| Formula | Symmetry | Case | Theory | Remark | Result |
|---|---|---|---|---|---|
| short-circuited thin-film capacitor of (001)-oriented P4mm PbTiO3 contacted by the IrO2 planes of two SrIrO3(001) electrodes | - | 17 cation planes thick, ending in PbO, cubic perovskite SrIrO3 strained to fit the film, abrupt single-domain model, at the interface that the polarization points away from | r2SCAN+rVV10 | not checked against measurements | areal density of contacts from the film's O to the electrode's Ir 6.6 per nm²; shortest length of contacts from the film's O to the electrode's Ir 1.95 Å; mean length of contacts from the film's O to the electrode's Ir 1.95 Å |
| bare TiN(100) | - | reaction C6H9* + H2O → hexyne + OH* at a full inhibitor layer of 3-hexyne (bound by hexyne → C6H9* + ½ H2; 2.8 per nm²), 1.78 nm² cell | r2SCAN+rVV10 | this method missed its lab check on layers' densities and losses | activation barrier (from the adsorbed state) 0.60 eV; transition-state energy (relative to the separated reactants) -0.57 eV; reaction energy (from the separated reactants to the adsorbed products) -1.45 eV; reaction energy (from the separated reactants to the separated products) -0.21 eV; desorption energy of the gaseous product 1.24 eV |
| a 2-atom Ru cluster on bare monoclinic ZrO2(-111) | - | lowest flat-lying form | r2SCAN+rVV10 | - | shortest Ru-Ru distance within the cluster 2.38 Å; shortest distance to a surface O atom 2.00 Å; net Bader charge on the cluster 0.24 e; net Hirshfeld spin moment on the cluster 2.0 μB; adhesion energy against the free cluster frozen in this shape (positive if bound) 4.21 eV |
| amorphous SiO2 with 4.1 OH per nm² | - | (dimethylamino)dimethyl(octyl)silane adsorbed, 2.90 nm² cell, gas at 10 Pa | transition-state theory on r2SCAN+rVV10 | not checked against measurements; crowded by its periodic images; one patch of a glass that a learned potential made; the slab has a lower form | log10 of the equilibrium fractional coverage by the intact molecule, ignoring reactions (250 °C) -3.5 |
| amorphous InGaZnO4 of low density (5.53 g/cm³) | - | Ga atom (bonded to 4 O at 1.83 to 1.90 Å) (the highest in coupling of 4 such), defect-free, quenched sample 2 | LAK on r2SCAN geometries | such values missed their lab check; a learned potential made the glass | quadrupole coupling C_Q of ⁷¹Ga 23.2 MHz |
| *Ta(NH)F3 + *H → *Ta(NH)F2 + *HF step over N-terminated ε-phase TaN(10-11) | - | - | harmonic transition-state theory on rev-vdW-DF2 | this method missed its lab check on barriers; only an estimate, as no saddle converged; a reactant or product has no intact minimum | log10 of the forward rate constant in s⁻¹ (200 °C, per site at unit coverages) -15.6; log10 of the forward rate constant in s⁻¹ (300 °C, per site at unit coverages) -10.4; log10 of the forward rate constant in s⁻¹ (400 °C, per site at unit coverages) -6.8 |
| surface reaction Mo(CO)(NO)_ads → Mo(CO)_ads + NO_ads over Mo(111) | - | - | rev-vdW-DF2 | this method missed its lab check; only an estimate, as no saddle converged | activation barrier from the adsorbed reactant 0.54 eV |
| gas-phase reaction [FeCl3]2 → 2 FeCl3 | - | - | PBE0-D3(BJ) | a ground state's spin is unsure | dissociation enthalpy at 298 K 148.9 kJ/mol; reaction entropy at 298 K and 1 bar 200 J/(mol K) |
| 4H-carborundum | - | aluminum-for-carbon substitution, 4H polytype, hexagonal (h) C site, charge -1 | r2SCAN | - | displacement of Al from the lattice site 0.00 Å |
| nitrided SiO2 layer on (001)-oriented Si | - | O atom (bonded to 2 Si at 1.61 to 1.64 Å with an angle of 152°; 2.0 Å from the defect's centre; 5.5 Å into the amorphous SiO2 from the interface) at a Si dangling bond (backed by three O) with added F (charge 0; 5.6 Å into the amorphous SiO2 from the interface) in a stack | HSE06 | one small model of the interface | intrinsic-atomic-orbital (IAO) charge of O (ground state) -0.91 e |
| SiO2 on 4H-SiC(0001) and (000-1) | - | C atom (bonded to 4 Si at 1.85 to 1.90 Å; 3.2 Å from the defect's centre; 1.4 Å into the 4H-SiC from the interface at the Si face (0001) of 4H-SiC) at Si on C's site (charge 0; 1.1 Å into the 4H-SiC from the interface at the Si face (0001) of 4H-SiC) in a stack | HSE06 | one small model of the interface | intrinsic-atomic-orbital (IAO) charge of C (ground state) -1.10 e |
| a single Ru adatom on Cu(100) under 1.5% of biaxial tension | - | - | RPBE | not checked against measurements | hopping diffusion barrier in the easiest direction 0.802 eV; barrier for exchange with a surface atom 0.476 eV |
| Ti-alloyed polar Pca2₁ Hf0.5Zr0.5O2 with Ti on 6.25% of cation sites | - | (001) film at +2% biaxial strain, one quasi-random Hf15Zr15Ti2O64 cell, single domain, axis 1 the long one and 3 along the polarization as counted from fluorite | r2SCAN | not checked against measurements | piezoelectric constant e33 -2.31 C/m²; piezoelectric constant e31 -4.25 C/m²; piezoelectric constant e32 -2.29 C/m²; piezoelectric constant e15 -0.87 C/m²; piezoelectric constant e24 0.46 C/m² |
| Pca2₁ HfO2 with 3.12% Ba on cation sites, compensated by vacancies on 1.56% of O sites | - | stress-free, one quasi-random Hf31BaO63 cell | r2SCAN | not checked against measurements | lattice constant a 5.269 Å; lattice constant b 5.033 Å; lattice constant c 5.088 Å |
| gas-phase dissociative ionization e⁻ + BH2(NEtMe) → BH2 + NEtMe⁺ (rearranged) + 2 e⁻ | - | - | B2GP-PLYP-D3(BJ)//ωB97X-D3(BJ) | not checked against measurements | thermochemical threshold energy at 0 K 10.73 eV |
| Nb(110) with 3.3 F/nm² on the terrace | - | etch step *NbO + *F → NbOF(g) (the Nb is an adatom, and takes F from the terrace), 1.23 nm² cell | RPBE//r2SCAN+rVV10 | not checked against measurements; its electronic state is in doubt; the open-shell product is less sure | reaction energy (to the separated products) 3.55 eV |
| perovskite SrTiO3 with 1 In substituting for Ti and 1 H interstitial per 4 formula units | - | lowest arrangement found, stress-free, space group P1, pseudocubic axes a ≤ b ≤ c, single domain at 0 K and fixed strain | LDA | the same calculation in r2SCAN+rVV10 missed its lab check; the cell is polar, so this may be a frozen ferroelectric's response; omits the quantum motion that keeps real SrTiO3 non-polar | permittivity between fields of ±1 MV/cm (along b) 89.2; polarization induced by 1 MV/cm (along b, in the stiffer sense) 7.57 μC/cm²; energy density stored at 1 MV/cm (along b, in the stiffer sense) 3.33 J/cm³; polarization induced by 1 MV/cm (along b, in the softer sense) 8.06 μC/cm²; energy density stored at 1 MV/cm (along b, in the softer sense) 3.56 J/cm³ |
| hexagonal LaRh6Ge4 | P-6m2, No. 187 | r2SCAN structure | HSE06 + Boltzmann transport with a constant relaxation time | the same calculation in r2SCAN missed its lab check on Hall coefficients for a constant mean free path | ordinary weak-field Hall coefficient at 295 K (negative if electron-like) (field along a) 3.91 ×10⁻¹⁰ m³/C; ordinary weak-field Hall coefficient at 295 K (negative if electron-like) (field along c) -13.4 ×10⁻¹⁰ m³/C; ordinary weak-field Hall coefficient at 295 K (negative if electron-like) (averaged over directions) -1.86 ×10⁻¹⁰ m³/C |
| bare Ru(0001) surface | - | reaction [C4H9S]* + HfI4 → I* + [C4H9S]HfI3 at a full inhibitor layer of butanethiol (bound by BuSH → C4H9S* + ½ H2; 5.7 per nm²), less one molecule per cell,, 1.57 nm² cell, gas at 10 Pa | transition-state theory on r2SCAN+rVV10 | not checked against measurements; a lower path may exist; from a constrained structure, not a true saddle; the top may be a constrained point on the way into the layer; with estimated vibrations | Arrhenius activation energy of the reaction from the adsorbed state (250 °C) 1.61 eV; log10 of the prefactor of the reaction from the adsorbed state in s⁻¹ (250 °C) 12.7; log10 of the rate constant of the reaction from the adsorbed state in s⁻¹ (250 °C) -2.7; log10 of the reaction probability per collision (250 °C) -14.7 |
| rhombohedral BaTiO3 | R3m | interstitial Al | DD-RSH-CAM | a lower state may be missing; this method missed its lab check on levels | emission width at 300 K (hole capture at charge +2) 0.81 eV |
| the gas-phase dissociative ionization e⁻ + PH2I → PH2 + I⁺ + 2 e⁻ | - | - | ωB97M-V//ωB97X-D3(BJ) | not checked against measurements | thermochemical threshold energy at 0 K 12.42 eV |
| the first transition state in the aqueous cleavage of the Si-O bond of SiF3-OB(OH)3⁻ (a cluster model of borosilicate glass) by HF with H3O⁺ | - | 3 further explicit waters, etchant at 1 mol/L, its parts already together, associative path; at this point: Si-F forms and H transfer | B3LYP-D4/C-PCM | - | Si-O distance (bond to the leaving group) 1.578 Å; magnitude of the imaginary frequency 110 cm-1; Si-F distance (forming bond) 2.427 Å; angle between the forming bond and the bond to the leaving group 83 degrees |
| Mo3 cluster adsorbed on monolayer MoTe2 | - | lowest form found, unreacted with the surface | PBEsol | the same calculation in r2SCAN+rVV10 missed its lab check; an atom lies within the surface; includes the cost of raising sunken adatoms to the surface; rests on an intact structure that is metastable against reacting with the surface; the flat form isn't level | energy to detach one atom as an isolated adatom 0.45 eV |
| cubic carbon (C) | Fd-3m, No. 227 | interstitial zinc atom, charge -1, 1 unpaired electron, no free-carrier scattering, 1e20 defects/cm³ | r2SCAN + T-matrix and Boltzmann transport | this method missed its lab check on dopants that give free carriers; leaves out scattering by the defect's spin or reorientation | mean phonon-defect scattering rate from the force-constant change alone (4 THz) 0.39 ns⁻¹; mean phonon-defect scattering rate from the force-constant change alone (6 THz) 3.0 ns⁻¹; mean phonon-defect scattering rate from the force-constant change alone (8 THz) 110 ns⁻¹; mean phonon-defect scattering rate from the force-constant change alone (12 THz) 70 ns⁻¹; mean phonon-defect scattering rate from the force-constant change alone (16 THz) 170 ns⁻¹; mean phonon-defect scattering rate from the force-constant change alone (24 THz) 150 ns⁻¹ |